Calculated properties

Compound, Symmetry, System, Method, Remark, Result
full-Heusler Co2MnGa, -, "Hf_Mn, doped with 25% hafnium", PBEsol, -, density of states within about 0.4 eV of the Fermi level 0.573 states/eV per atom; spin polarisation near the Fermi level 57.82 %; net spin moment of the cell 13.18 μB; largest spin moment on one atom 2.778 μB
HfTa2Si2, #127, "V_Ta (q = 0), 30-site supercell", SCAN+rVV10, -, density of states within about 0.4 eV of the Fermi level 0.331 states/eV per atom
A15 Mo3Si, #223, "W_Mo, 1/24 substitution", vdW-DF2, -, density of states within about 0.4 eV of the Fermi level 0.495 states/eV per atom
In6N2P3Sb, #6, "In_P (q = 0) (site 1 of 3), 24-site supercell", optB88-vdW, -, density of states within about 0.4 eV of the Fermi level 0.259 states/eV per atom
WReS3Se, -, two-dimensional structure, r2SCAN, -, density of states within about 0.4 eV of the Fermi level 0.391 states/eV per atom
ordered Hf0.8Zr0.2S1.6Te0.4, #156, -, HSE06+D3(BJ), -, density of states within about 0.4 eV of the Fermi level 0.171 states/eV per atom
V5CAs3, #193, -, r2SCAN+rVV10, -, density of states within about 0.4 eV of the Fermi level 0.812 states/eV per atom
Sr2Cu2Zn, #12, "Li_Cu, 1/14 substitution", SOGGA, -, density of states within about 0.4 eV of the Fermi level 0.558 states/eV per atom
Sc3Fe8Ga, #160, "Pt_Fe (site 2 of 4), doped with 4.17% platinum", HSE12, -, density of states within about 0.4 eV of the Fermi level 0.323 states/eV per atom; spin polarisation near the Fermi level -23.32 %; net spin moment of the cell 56.07 μB; largest spin moment on one atom 3.212 μB
A15 Nb3Ge, -, -, r2SCAN+rVV10, -, density of states within about 0.4 eV of the Fermi level 1.026 states/eV per atom
CaIn6Ga, #123, "V_In (q = 0) (site 2 of 2), 32-site supercell", HSE06, -, density of states within about 0.4 eV of the Fermi level 0.414 states/eV per atom
SrY3Zn4, P4/mmm, "neutral Y vacancy (site 3 of 3), 32-atom cell", LDA, -, density of states within about 0.4 eV of the Fermi level 0.755 states/eV per atom
Sc7CBr12, #146, "I_Br (site 3 of 4), 1/24 substitution", MS1, -, density of states within about 0.4 eV of the Fermi level 0.377 states/eV per atom
Ca3FeN3, P63/m, -, LDA, -, density of states within about 0.4 eV of the Fermi level 0.473 states/eV per atom; largest spin moment on one atom 1.619 μB
V3Rh5, #38, "neutral vanadium-on-Rh antisite defect (site 3 of 3), 32-site supercell", HSE06, "doubtful: a missing or small moment may come from starting with too little spin, or none", density of states within about 0.4 eV of the Fermi level 0.700 states/eV per atom
Cu5Sn, #216, -, HSE12s, -, density of states within about 0.4 eV of the Fermi level 0.322 states/eV per atom
ordered Zr0.5Ti0.5Te2, #10, "Co_Ti, 1/4 substitution", LDA, -, density of states within about 0.4 eV of the Fermi level 0.520 states/eV per atom
Ta2WMo, F-43m, -, HSE06, -, density of states within about 0.4 eV of the Fermi level 0.631 states/eV per atom
RhPt3Al4, #146, "Ir_Pt, 1/12 substitution", rev-vdW-DF2, -, density of states within about 0.4 eV of the Fermi level 0.428 states/eV per atom
Mg3RhIn3, #194, "Ga_In, 1/12 substitution", PBEsol, -, density of states within about 0.4 eV of the Fermi level 0.378 states/eV per atom
LaAu7Zn5, #5, "Cu_Au (next to 9 Au, 1 La and 4 Zn), 1/14 substitution", r2SCAN, -, density of states within about 0.4 eV of the Fermi level 0.340 states/eV per atom
Y4ScSe7, Cm, -, HSE03, -, density of states within about 0.4 eV of the Fermi level 0.164 states/eV per atom
Y3PS2, #164, -, MS-B86bl, -, density of states within about 0.4 eV of the Fermi level 0.351 states/eV per atom
Sr2Ir4InGe3, #21, "Si_Ge (4-fold site), 1/9 substitution", r2SCAN+D3(BJ)-ATM+SOC, -, density of states within about 0.4 eV of the Fermi level 0.417 states/eV per atom